First-principles data

Ti2Mn2Ir2GaSi [P-4m2, no. 115], Sn_Si center, 1 out of 4; DFT-PBEsol; substitution energy E_sub: 1.66 eV
Ca4MgCo3S8 [Fmm2, no. 42]; DFT-PBEsol; DOS within ~0.4 eV of EF: 0.507 states/eV per atom; spin polarization P close to the Fermi level: -11.63 %; maximum atom-resolved spin moment: 0.538 μB; alloy formation enthalpy from the Pmmn parent compounds CaMgS2 and CaCoS2: 79.58 meV per atom
Ca5GaGe2 [I4/mcm], Sb substituting for Ge, 1 in 8; PBEsol+D3(BJ); DOS within ~0.4 eV of EF: 0.606 states/eV per atom
ordered Hf0.8Ti0.2S2 [P-3m1, no. 164], neutral V_S center (site 2 of 5), cell size N_atoms = 45; r2SCAN+D3(BJ); average outward relaxation of the first-neighbor shell around the defect: 0.375 Å; largest atomic shift in the host crystal: 0.394 Å
Sc5BiSe4 [Immm, no. 71], neutral V_Sc center (site 2 of 3), cell size N_atoms = 30; r2SCAN+SOC; DOS within ~0.4 eV of EF: 0.512 states/eV per atom
CaInO2Cl (100) [C2/m, no. 12], thickness t = 16.2 Å; DFT (r2SCAN); ionisation energy: 6.65 eV
HfPt2Cu, (100) film, about 8 Å thick ({110} on the underlying tetragonal axes), with Zn for the outermost Cu; DFT (r2SCAN); electron work function: 4.63 eV
fergusonite lutetium tantalate [C2/c, no. 15], Re_Lu center, 12.5% Re substitution; DFT (r2SCAN); total magnetic moment per cell: 2 μB
KCeSiS4 [P21/m]; PBEsol+SOC (remark: doubtful: the moment doesn't fit the electron count, so bands are partly filled on this k-mesh); maximum atom-resolved spin moment: 0.906 μB; largest single-atom μ_orb (magnitude): 0.792 μB
In3Ga3PAs5 [Pm], neutral In-on-Ga antisite (site 2 of 3), 24-atom cell, from the pure elements; hybrid DFT (HSE06) (remark: doubtful: it includes the strain energy of another functional's geometry); energy of formation: 0.29 eV
Sc4RhGa3 (110) [P4/mmm, no. 123], thickness t = 11.6 Å; MS0 (remark: doubtful); DOS within ~0.2 eV of EF: 0.631 states/eV per atom
YNiSiN (100) [P4/nmm, no. 129], thickness t = 7.2 Å; mBEEF; calculated E_gap: 0.00 eV
ordered Si0.5Ge0.25Sn0.25 [Ama2, no. 40]; SevenNet-0 (machine-learned potential); average volume per atom: 24.3 Å3/atom
CsScS2 [P63/mmc, no. 194]; DFT-PBEsol; bulk elastic modulus: 51 GPa
Cr3N (11-20) [P6322, no. 182], thickness t = 4.6 Å; DFT (r2SCAN); electron work function: 4.02 eV
AgAl3 (100) [Pmmn, no. 59], thickness t = 5.8 Å; DFT (r2SCAN); surface energy per unit area: 0.94 J/m^2